Simulation summary

## ordered Sn0.4375Ge0.125Si0.4375 in P2, monoclinic, neutral tin-on-germanium antisite defect, 32-atom supercell
r²SCAN results
mean outward NN displacement Δr around the defect: 0.134 angstrom
largest atomic shift in the host crystal: 0.143 angstrom

## ordered Ge0.75Si0.25 (001) in P21/m, monoclinic, d_slab = 13.0 Å, hydrogen termination
HSEsol results
calculated direct band gap: 1.116 eV